{"compound": "C10H12O4", "space_group": "P2_1/c", "method": "r2SCAN+rVV10 shifted to the HSE06 gap", "refractive index at 589 nm at 12° to the c axis": 1.55, "index of refraction along b at a wavelength of 589 nm": 1.61, "refractive index at 589 nm in a direction 22° from the a axis": 1.72}